Calculated properties

DFT-r2SCAN run on tetragonal magnesium fluoride finished: n-type DOS effective mass = 0.54 m_e, effective conduction band density of states (300 K) = 9.9e+18 per cm³, gap to the next-higher conduction band = 5.00 eV, mh* = 3.3 m_e, density-of-states mass md* for holes = 3.1 m_e, effective density of states for holes at T = 300 K = 1.4e+20 per cm³